Simulation summary

With r²SCANh, we obtain for chalcopyrite BeSiAs2 in I-42d a static dielectric constant ε0 of 10.1.

Calculations on ReV in Pm3̄m with r2SCAN yield a V/N of 13.8 Å³/atom.

Calculations on the (111̄) surface plane of F₄Ga₂O in Cc with PBEsol yield a surface energy σ of 0.64 J/m^2.

Calculations on Al₃CuK₂Te₆ in C2/c with HSE06 yield a calculated lowest direct bandgap of 2.69 eV.

Calculations on CsRbTlAsTe3 in P213 with HSE06 yield a calculated bandgap of 1.94 eV.

With HSE06, we obtain for B₁₆Cs₂F₂₄N₁₆Si₃Sn₅ in P1 a calculated bandgap of 4.79 eV.

With PBEsol with the coupling to phonons, we obtain for C₈LuMo₄Sc₃ in P3̄m1 a γ of 54.24 mJ/(mol K²).

With r2SCAN, we obtain for GaIn₄Pb₅ in P4/m a V/N of 28.2 Å³/atom.

Calculations on CrMnSe₂ in C2/m with r2SCAN yield a highest magnetic moment on any atom of 4.35 μ_B, a spontaneous magnetization of 0.00 T and an energy advantage of parallel spin alignment over the best alternative arrangement of -112 meV per magnetic atom.

With r2SCAN, we obtain for Al₅Ga in P6₃/mmc an average interband ε2 from 800 to 2500 nm of 115.2, a spectrally averaged (700–1350 nm) volume-normalised absorption of a small nanosphere in water of 0.6 μm² per μm³ and a spectrally averaged (400–700 nm) volume-normalised absorption of a small nanosphere in water of 2.4 μm² per μm³.

Calculations on F₂₁H₂₄N₆RhZn₆ in R3̄ with HSE06 yield a calculated bandgap of 4.52 eV.

With r2SCAN, we obtain for Al₄GaN₅ in P3m1 a calculated density of 3.88 g/cc, an E_compound − E_competing phases of 4 meV/atom and a cohesive energy of 5.55 eV per atom.

Calculations on O₂₄Ta₅V₇ in Pm with r²SCAN+U (remark: the magnetic order is undecided) yield a magnetic moment of 0.00 μB per atom.

Calculations on In₆MoO₁₂ in R3̄ with HSE06 yield a magnetic moment of 0.00 μB per atom.

Calculations on TaTc₂V in Fm3̄m with r2SCAN yield a bulk elastic modulus of 268 GPa.

Calculations on O₃ScY in Ibca with r2SCAN yield a calculated density of 4.51 g/cc, an E_compound − E_competing phases of 38 meV/atom and a cohesive energy of 7.16 eV per atom. Experimentally, O3ScY (perovskite, Pnma) has a density of 4.931 g/cm³ (from unit-cell volume).